Calculated properties

Crystal & Symmetry & Functional & Result \\
\hline
GaPtTiMg & F-43m & DFT (r2SCAN) & average Mg Bader charge 1.61 e; average Ti Bader charge 1.39 e; average Pt Bader charge -2.24 e; average Ga Bader charge -0.76 e \\
CuAl & Pnma & DFT (r2SCAN) & bare plasma frequency ω$_{pl}$ 6.74 eV; root mean square (RMS) electron velocity on the Fermi surface 10.7 ×10⁵ m/s; ρ$_{0λ}$ product 12.1 ×10⁻¹⁶ Ω m²; plasma frequency along the direction where it is lowest 6.53 eV; Drude plasma energy (maximum over directions) 7.04 eV; figure of merit ρλ along the optimal transport axis 10.9 ×10⁻¹⁶ Ω m² \\
CaZn3Al & I4mm & DFT (r2SCAN) & imaginary part of the interband dielectric function at 3 eV 13; imaginary part of the interband dielectric function at 5 eV 4.5 \\
ordered TaW$_{2.5}$Mo$_{2.5}$ & C2/m & DFT (r2SCAN) & density of electronic states at ε$_{F}$ 0.42 per eV per atom \\
Ni$_{4}$MgTl$_{4}$O$_{12}$ & P1 & r2SCAN+U & ΔE$_{hull}$ 175 meV per atom; density 8.54 g/cm³; formation enthalpy with spin-orbit coupling -0.994 eV/atom \\
AlIr$_{4}$ & I4/m & DFT (r2SCAN) & density of electronic states at ε$_{F}$ 0.83 per eV per atom \\
MoNb$_{2}$Ta & P4/mmm & DFT (r2SCAN) & imaginary part of the interband dielectric function at 0.5 eV 41; imaginary part of the interband dielectric function at 0.75 eV 27; imaginary part of the interband dielectric function at 1 eV 28; imaginary part of the interband dielectric function at 1.25 eV 19; imaginary part of the interband dielectric function at 1.5 eV 19; imaginary part of the interband dielectric function at 2 eV 22 \\
Cs$_{2}$PtC$_{4}$N$_{4}$ & Imma & DFT (r2SCAN) & ΔE$_{hull}$ 0.0 meV per atom; cohesive energy 5.44 eV/atom; density 3.57 g/cm³; formation enthalpy with spin-orbit coupling -0.281 eV/atom \\
CuFe$_{4}$Hf & F-43m & DFT (r2SCAN) & lightness (L*) 81; colour parameter a* -3; CIE b* 7; chroma C* 7 \\
TmCaCsBr$_{6}$ & P312 & r2SCAN+rVV10 & electron effective mass 3.60 mₑ \\
Y2MgTe3 & R-3c & r2SCAN+rVV10 & zz component of the Y electric-field-gradient tensor in its principal axis system -3.75 ×10²¹ V/m²; η of the EFG at Y 0.00; zz component of the Mg electric-field-gradient tensor in its principal axis system -1.03 ×10²¹ V/m²; η of the EFG at Mg 0.00; Mg quadrupolar coupling constant C$_{Q}$ (absolute value) 4.95 MHz; Mg NQR frequency ν$_{NQR}$ (highest line) 1.48 MHz \\
Zn$_{4}$MgLa$_{2}$Si$_{3}$ & P-4m2 & DFT (r2SCAN) & optical absorption per unit volume of a small spherical particle in water between 400 and 700 nm 11 μm²/μm³; optical absorption per unit volume of a small spherical particle in water between 700 and 1350 nm 5.0 μm²/μm³ \\